Simulation summary

At the the Boltzmann equation for a metal (r²SCAN, scaled by Ziman's formula, with PBEsol's spin-orbit correction) level, hexagonal BaInSn (space group P63/mmc) shows a ρph(77 K) from Ziman's formula (r2SCAN, with any SOC correction) of 26.80 μΩ-cm.